Simulation summary

crystal  symmetry  case  method  remark  result
Pt2In  P63/mmc  +2% biaxial strain in the (0001) plane, other dimensions held  HSE  -  theoretical VBM–CBM gap 0.00 eV
tetragonal PtPd6Ag  P4/mmm  -  GGA-PBEsol  -  volume 14.9 Å³/atom
tetragonal CoPd4Zn  P4/mmm  -  rVV10  -  bulk modulus 157 GPa
rhombohedral La2FeZnO6  R-3  -  HSE  doubtful: the run may have ended in a false, metastable or unconverged electronic or spin state  magnetic moment per atom 0.20 Bohr magnetons per atom
tetragonal In9GaPb2  P4/mmm  -  PET-OMat-S (machine-learned potential)  doubtful: it relaxed to a cell whose proportions differ from the given one's by over 8%  second-order elastic constant C11 30.87 GPa; second-order elastic constant C12 36.00 GPa; second-order elastic constant C13 33.00 GPa; second-order elastic constant C33 35.75 GPa; second-order elastic constant C44 2.24 GPa
monoclinic NbMoSe4  Pm  -  r²SCAN  -  DOS within ~0.2 eV of E_F 0.522 states/eV per atom
trigonal In2Al4N3As3  P3m1  shear strain of +3% between the [0001] and [1-100] directions  HSE  -  theoretical VBM–CBM gap 0.00 eV
orthorhombic TaVO4  Pmc21  -  PBEsol+SOC  -  DOS within ~0.4 eV of E_F 0.480 states/eV per atom; maximum spin magnetic moment on a single atom 1.741 Bohr magnetons; magnitude of the largest atomic orbital magnetic moment 0.046 Bohr magnetons
cubic Rb3RhH6  Fm-3m  P = 3 GPa  HSE  -  electron effective mass m* 0.54 mₑ
cubic Li2PdIn  F-43m  -  vdW-DF-cx  -  bulk modulus 64 GPa
tetragonal Pb4SnSeTe4  I4/mmm  -  SCAN+rVV10  -  theoretical lowest direct bandgap 0.468 eV
L12 Ni3Ge  Pm-3m  -  PET-OMat-S (machine-learned potential)  -  volume 11.4 Å³/atom
orthorhombic CTe2  Cmce  P = 3 GPa  HISS  -  DOS within ~0.2 eV of E_F 0.056 states/eV per atom
CsAuO  Cmcm  -  r²SCAN  doubtful: two programs disagree under PBEsol  electron effective mass m* 0.92 mₑ
Zr5Zn  P4/mmm  -  GGA-PBEsol  -  lowest zone-center optical phonon frequency (negative if imaginary) 61.22 cm-1
tetragonal Rh2CoGe  I4/mmm  fixed Rh2CoPb cell  GGA-PBEsol  -  average nearest-neighbor distance 2.724 Å; mean bond length between the Ge site and its 12 nearest neighbours 2.768 Å